Calculated properties

| Formula | Symmetry | Case | Functional | Remark | log₁₀ K_pair at 100 °C (dilute-limit equilibrium ratio of pair concentration to the product of isolated-solute concentrations, all per host atom) | log₁₀ K_pair at 400 °C (dilute-limit equilibrium ratio of pair concentration to the product of isolated-solute concentrations, all per host atom) |
|---|---|---|---|---|---|---|
| Cu | Fm-3m | Ru-Ti pair (Ru on Cu's site and Ti on Cu's site), 108-site supercell | r²SCAN | not checked against measurements; the interaction reaches far, so further shells and periodic images may matter; only an order of magnitude, with no vibrational entropy | 12.0 | 7.1 |
| NiSi | Pnma, no. 62 | carbon-nitrogen complex with each atom occupying its own nickel vacancy in an off-centre position, MnP prototype, 96 atoms in the defect-free supercell | r²SCAN | not checked against measurements; may include binding to the vacancies beside the guests; the two sharing one site, which wasn't tried, may be lower; the interaction reaches far, so further shells and periodic images may matter; only an order of magnitude, with no vibrational entropy | 17.6 | 9.9 |
| Mo | Im-3m, no. 229 | pair formed by an off-center F_Mo substitutional defect and an interstitial B atom, supercell, N_sites = 108 | PBEsol on rescaled r2SCAN geometries | not checked against measurements; may include binding to the vacancy beside F; the interaction reaches far, so further shells and periodic images may matter; only an order of magnitude, with no vibrational entropy | 26.8 | 14.8 |